PBE0-D3(BJ) predicts that gaseous [BiI3]2 has a shortest Bi-I bond in the coordination sphere of the central atom of 2.813 Å, a maximum Bi-I distance between the central atom and its ligands of 3.659 Å, an intrinsic atomic orbital charge on the central Bi of 0.69 e, a q_Bader(Bi), central atom of 1.09 e and an internuclear distance between the central atoms of 4.182 Å.